α-quartz silicon(IV) oxide [#154], Ge_Si-F_O, charge 0, spin 1/2, about C1 symmetry, nucleus: F with 1 Si at 1.58 Å, part of the defect, 2.93 Å from the atom with the most spin | HSE06 hybrid DFT | net spin within the atom's Voronoi cell 0.001 electrons
elemental silicon-I, Vac_Si-N_Si, charge 0, spin 1/2, about Cs symmetry, nucleus: Si with 4 Si at 2.34 to 2.38 Å, 5.9 Å from the atom with the most spin, mean of 2 alike | r2SCAN on HSE06 geometries | net spin within the atom's Voronoi cell 0.028 electrons
β-trisilicon tetranitride [#176], Fe_Si center, charge -2, spin 2, about Cs symmetry, nucleus: Si with 4 N at 1.65 to 1.75 Å, 2.99 Å from the atom with the most spin | HSE06 hybrid DFT | net spin within the atom's Voronoi cell 0.008 electrons | p-orbital spin population in the atom's PAW sphere 0.002 electrons | d-projected spin magnetization within the atom's PAW sphere 0.003 electrons
4H-carborundum, Mn_Si center, 4H polytype, charge -1, spin 2, on the quasi-cubic site of Si, about Cs symmetry, nucleus: Si with 4 C at 1.85 to 1.90 Å, 3.12 Å from the atom with the most spin, mean of 2 alike | PBEsol on HSE06 geometries | net spin within the atom's Voronoi cell 0.027 electrons